Formula, Symmetry, Method, Remark, Formation energy [eV per atom]
Ba2GaSe, #63, mBEEF, doubtful: it includes the strain energy of another functional's geometry, -1.34